Co₀.₇₁Ta₀.₂Zr₀.₀₉ amorphous alloy was studied in r²SCAN (remark: a learned potential made the glass), where its harmonic specific heat at 100 K equals 0.178 J/(g K), its harmonic specific heat at 150 K equals 0.227 J/(g K), its harmonic specific heat at 200 K equals 0.251 J/(g K), its harmonic specific heat at 250 K equals 0.263 J/(g K), its harmonic specific heat at room temperature equals 0.270 J/(g K) and its harmonic specific heat at 400 K equals 0.278 J/(g K). amorphous Sb46S54 was studied in r2SCAN+rVV10 (remark: a learned potential made the glass), where its harmonic specific heat at 500 K equals 0.332 J/(g K) and its harmonic specific heat at 600 K equals 0.334 J/(g K).